Simulation summary

At the DFT (r2SCAN) level, the (01-13) surface of Li3LaAs2 (P-3m1) shows an E_surf of 0.72 J m⁻². According to DFT (r2SCAN), the (101) orthorhombic Hf₂Ni₃Si₄ surface (No. 64) (spin-unpolarized) has an E_surf of 1.80 J m⁻². At the DFT (r2SCAN) level, the (010) orthorhombic La₃AuO surface (No. 62) shows an E_surf of 0.89 J m⁻². According to r2SCAN+rVV10, the (101̄2) trigonal Rb₃Bi₂I₆Cl₃ surface (No. 164) has an E_surf of 0.16 J m⁻². At the DFT-PBEsol level, the (001) surface of La3Ir2B2N3 (I4/mmm) shows an E_surf of 0.93 J m⁻². At the DFT (r2SCAN) level, the (010) surface of TmAuW2O8 (P2/c) shows an E_surf of 0.15 J m⁻². At the DFT (r2SCAN) level, the (102̄) monoclinic TaVC surface (No. 10) shows an E_surf of 2.70 J m⁻². According to DFT (r2SCAN), the (111) double perovskite Ba₂MgUO₆ surface has an E_surf of 1.07 J m⁻². According to DFT-PBEsol, the (210) cubic NbGe surface (No. 198) has an E_surf of 2.07 J m⁻². According to DFT (r2SCAN), the (010) ferroelectric perovskite cadmium titanium oxide surface (No. 33) has an E_surf of 1.00 J m⁻². At the r2SCAN+rVV10 level, the (011̄8) rhombohedral YB surface (No. 166) shows an E_surf of 1.33 J m⁻². At the r2SCAN+rVV10 level, the (221) surface of KPb3Te4 (Cmmm) shows an E_surf of 0.23 J m⁻².